rev-vdW-DF2 run on SiI3(ads) → SiI2(ads) + I(ads) on NiSi(010) (Ni/Si termination, b < a < c) finished: iodine-silicon distance in the activated complex (bond being broken) = 3.39 angstrom, TS imaginary mode frequency with a frozen slab (absolute value) = 21 cm-1, net Bader charge of the adsorbate at the transition state = -0.51 e, ZPE correction to the forward barrier = 0.00 eV